First-principles data

crystal	symmetry	system	functional	remark	result
titanium manganese sulfide TiMn2S6	-	nanosheet	PBEsol	-	average DOS within approximately ±0.4 eV of the Fermi level 0.348 states/eV per atom; spin polarisation of the electronic states near the Fermi level -32.06 %; largest single-site spin moment (m_max) 2.539 μB
L12 ScRh3(311) surface	-	7.0 Å thin film	r2SCAN+rVV10	-	WF 4.20 eV
Pb2STe(11-20) surface	No. 160	12.8 Å thin film	HSE06	-	mean NN distance 2.844 Å; film thickness t from the outermost nuclear positions 11.34 Å; shortest interatomic contact 2.641 Å
antifluorite Mg2Ge	-	rhenium dopant on a magnesium site, on 1 of 16 sublattice sites	PBEsol+SOC	doubtful	cell spin magnetic moment 0.981 μB; largest single-site spin moment (m_max) 0.530 μB
scandium aluminum nitride ScAl5N6	No. 156	indium dopant on an aluminum site (site 1 of 5), on 1 of 20 sublattice sites	HSE06	-	substitutional energy 3.51 eV
Ba4SiGe	No. 166	-	r2SCAN	-	unit cell dimension a 5.664 Å; unit-cell parameter c 27.71 Å; ρ_calc 4.205 g/cm3; mean NN distance 3.463 Å; shortest interatomic contact 3.458 Å
Pt-Pd-Cu compound PtPd2Cu	No. 63	(001) face, 5.7 Å thin film	r2SCAN	-	surface energy 1.80 J/m²
CrSeI	No. 11	nanosheet, 1L	r2SCAN	-	VBM depth below vacuum 5.60 eV
HfZrNi2Ge4	P4mm	W substituting for Zr, 1 in 4	PBEsol	-	substitutional energy 2.56 eV
AlBP2(100) surface	No. 31	8.6 Å thin film	r2SCAN+D3(BJ)	-	surface energy 0.85 J/m²
Ca2SnBiO6	R3	neutral Ca interstitial, 30-atom cell, from the pure elements	r2SCAN	doubtful	E_f -3.17 eV
cesium lanthanum telluride CsLaTe2	No. 194	neutral tellurium self-interstitial, 32 atoms per supercell, pure elements as reference	SevenNet-0 (machine-learned potential)	-	E_f 0.87 eV
Ti-Nb-V compound TiNbV4	No. 216	neutral antisite vanadium on the titanium sublattice, 24-site supercell	HSE06	-	average DOS within approximately ±0.4 eV of the Fermi level 1.348 states/eV per atom
Co-V compound CoV	No. 221	manganese dopant on a cobalt site, on 1 of 16 sublattice sites	r2SCAN	doubtful	substitutional energy 0.17 eV
GaAl3N2As2	No. 6	-	r2SCAN	-	unit cell dimension a 5.752 Å; unit cell dimension b 3.564 Å; unit-cell parameter c 6.164 Å
CdZnSnPbAs4	No. 82	-	r2SCAN	-	formation energy referenced to the I-4 phases of CdZnSn2As4 and CdZnPb2As4 3.352 meV/atom
indium gallium antimonide In2Ga3Sb5	No. 22	germanium dopant on a gallium site (site 2 of 2), on 1 of 9 sublattice sites	MACE-MPA-0+D3(BJ) (machine-learned potential)	-	substitutional energy 0.81 eV
magnesium gold gallium selenide Mg2AuGaSe4	No. 121	(100) face, 14.8 Å thin film	PBEsol	-	electron affinity (EA) 5.05 eV
lanthanum lead iodide La2PbI2	No. 166	-	HSEsol	doubtful: the run may have ended in a false, metastable or unconverged electronic or spin state	calculated minimum direct energy gap 0.770 eV
Ba4SnGeP4	No. 4	-	PET-MAD-S 1.6 (machine-learned potential)	-	Hill-averaged shear modulus G_H 21.05 GPa; VRH Young's modulus 53.20 GPa; max. Γ phonon freq. (computed cell) 348.8 cm⁻¹; formation energy referenced to the P21/c phases of Ba2GeP2 and Ba2SnP2 8.542 meV/atom; Poisson's ratio ν_H in the Hill approximation 0.264; polycrystalline P-wave velocity 3.761 km/s
Pt3Ni	R-3m	(11-20) surface, 8.2 Å film	r2SCAN	-	WF 4.94 eV
scandium gallium aluminum nitride Sc2GaAlN4	No. 82	germanium dopant on an aluminum site, on 1 of 4 sublattice sites	r2SCAN	-	calculated largest energy gap near the Fermi level 3.197 eV; calculated energy separation between the highest filled and lowest empty states 0.000 eV
BaFeS2O8	No. 147	neutral iron self-interstitial, 36-site supercell	r2SCAN	-	cell spin magnetic moment 16 μB; largest single-site spin moment (m_max) 3.554 μB
HfV3In2C2	P3m1	Mo substituting for V (site 3 of 3), 1 in 12	r2SCAN	-	average DOS within approximately ±0.4 eV of the Fermi level 0.618 states/eV per atom